Calculated properties

1. oxygen vacancy (V_O) close to the interface between amorphous La2O3 and amorphous SiO2, 1.8 Å into the amorphous La2O3 from interface 1: TASK (remark: one site in one model; shallow levels aren't counted; the defect moves or rebonds away from this site; a lower structure may be missing) equilibrium charge state for E_F = E_VBM of a-La2O3 2 e, stable defect charge for the Fermi level at the bottom of the conduction band of amorphous La2O3 0.00 e
2. oxygen vacancy (V_O) close to the interface between amorphous La2O3 and amorphous HfO2, 5.4 Å into the amorphous HfO2 from interface 1, at a site bonded to 3 Hf: hybrid DFT (HSE06) (remark: one site in one model; shallow levels aren't counted; a lower structure may be missing) equilibrium charge state for E_F = E_VBM of a-La2O3 2 e, stable defect charge for the Fermi level at the bottom of the conduction band of amorphous La2O3 -2 e